Computed values

## Al1 Bi2 La1 O6 (space group No. 146), neutral O vacancy (VO) (3-fold site), 30-atom simulation cell, with respect to the elemental phases
PBEsol results
formation energy: 3.7 eV